Rb2As3 [Fmmm] by r2SCAN with spin–orbit coupling (remark: The undoped crystal's own electrons and holes change the coefficient by 10 μV/K or more up to 10¹⁸ per cm³ at 600 K and up to 10¹⁹ at 900 K, and the second set's often at heavier doping and lower temperature too. Those values hang on the gap, and on giving electrons and holes the same relaxation time. r2SCAN usually makes a gap too narrow. HSE06 gives these bands a gap of 0.93 eV) → undoped conductivity over relaxation time (600 K) 0.0093 ×10¹⁸ per Ω m s, undoped conductivity over relaxation time (900 K) 0.14 ×10¹⁸ per Ω m s
PtGeSe [Pca21] by HSE06 with spin–orbit coupling → undoped conductivity over relaxation time (600 K) 0.0016 ×10¹⁸ per Ω m s, undoped conductivity over relaxation time (900 K) 0.056 ×10¹⁸ per Ω m s
Sr2Sn [Pnma] by r2SCAN with spin–orbit coupling (remark: The undoped crystal's own electrons and holes change the coefficient by 10 μV/K or more up to 10¹⁸ per cm³ at 600 K and up to 10¹⁹ at 900 K, and the second set's often at heavier doping and lower temperature too. Those values, of which some even have their sign reversed, hang on the gap, and on giving electrons and holes the same relaxation time. r2SCAN usually makes a gap too narrow. HSE06 gives these bands a gap of 0.57 eV) → undoped conductivity over relaxation time (c, 300 K) 3.7e-05 ×10¹⁸ per Ω m s, undoped conductivity over relaxation time (c, 600 K) 0.016 ×10¹⁸ per Ω m s, undoped conductivity over relaxation time (c, 900 K) 0.19 ×10¹⁸ per Ω m s
SbAsTeSe2 [R3m] by r2SCAN with spin–orbit coupling (remark: The undoped crystal's own electrons and holes change the coefficient by 10 μV/K or more up to 10¹⁹ per cm³ at 600 K and up to 10²⁰ at 900 K, and the second set's often at heavier doping and lower temperature too. Those values hang on the gap, and on giving electrons and holes the same relaxation time. r2SCAN usually makes a gap too narrow. HSE06 gives these bands a gap of 0.32 eV) → undoped conductivity over relaxation time (a, 300 K) 0.028 ×10¹⁸ per Ω m s, undoped conductivity over relaxation time (a, 600 K) 0.53 ×10¹⁸ per Ω m s, undoped conductivity over relaxation time (a, 900 K) 2.2 ×10¹⁸ per Ω m s, undoped conductivity over relaxation time (c, 300 K) 0.016 ×10¹⁸ per Ω m s, undoped conductivity over relaxation time (c, 600 K) 0.24 ×10¹⁸ per Ω m s, undoped conductivity over relaxation time (c, 900 K) 0.95 ×10¹⁸ per Ω m s
Pb2Te3 [C2/c] by r2SCAN with spin–orbit coupling (remark: The undoped crystal's own electrons and holes change the coefficient by 10 μV/K or more up to 10¹⁸ per cm³ at 300 K, up to 10¹⁹ at 600 K and up to 10²⁰ at 900 K, and the second set's often at heavier doping and lower temperature too. Those values hang on the gap, and on giving electrons and holes the same relaxation time. r2SCAN usually makes a gap too narrow. HSE06 gives these bands a gap of 0.42 eV) → undoped conductivity over relaxation time (best conducting, 300 K) 0.022 ×10¹⁸ per Ω m s, undoped conductivity over relaxation time (best conducting, 600 K) 0.91 ×10¹⁸ per Ω m s, undoped conductivity over relaxation time (best conducting, 900 K) 3.8 ×10¹⁸ per Ω m s, undoped conductivity over relaxation time (second, 300 K) 0.017 ×10¹⁸ per Ω m s, undoped conductivity over relaxation time (second, 600 K) 0.77 ×10¹⁸ per Ω m s, undoped conductivity over relaxation time (second, 900 K) 3.3 ×10¹⁸ per Ω m s
HfS3 [Cmcm] by r2SCAN with spin–orbit coupling (remark: The undoped crystal's own electrons and holes change the coefficient by 10 μV/K or more up to 10¹⁸ per cm³ at 900 K, and the second set's often at heavier doping and lower temperature too. Those values hang on the gap, and on giving electrons and holes the same relaxation time. r2SCAN usually makes a gap too narrow. HSE06 gives these bands a gap of 1.79 eV) → undoped conductivity over relaxation time (a, 600 K) 2.3e-05 ×10¹⁸ per Ω m s, undoped conductivity over relaxation time (a, 900 K) 0.0031 ×10¹⁸ per Ω m s, undoped conductivity over relaxation time (b, 600 K) 3.9e-06 ×10¹⁸ per Ω m s, undoped conductivity over relaxation time (b, 900 K) 0.00032 ×10¹⁸ per Ω m s, undoped conductivity over relaxation time (c, 600 K) 7.3e-05 ×10¹⁸ per Ω m s, undoped conductivity over relaxation time (c, 900 K) 0.0083 ×10¹⁸ per Ω m s
SnTeSe4 [C2/m] by HSE06 with spin–orbit coupling → undoped conductivity over relaxation time (best conducting, 300 K) 0.00027 ×10¹⁸ per Ω m s, undoped conductivity over relaxation time (best conducting, 600 K) 0.087 ×10¹⁸ per Ω m s, undoped conductivity over relaxation time (best conducting, 900 K) 0.83 ×10¹⁸ per Ω m s, undoped conductivity over relaxation time (second, 300 K) 0.00025 ×10¹⁸ per Ω m s, undoped conductivity over relaxation time (second, 600 K) 0.077 ×10¹⁸ per Ω m s, undoped conductivity over relaxation time (second, 900 K) 0.73 ×10¹⁸ per Ω m s
SrBiS2F [P4/nmm] by HSE06 with spin–orbit coupling → undoped conductivity over relaxation time (600 K) 0.024 ×10¹⁸ per Ω m s, undoped conductivity over relaxation time (900 K) 0.33 ×10¹⁸ per Ω m s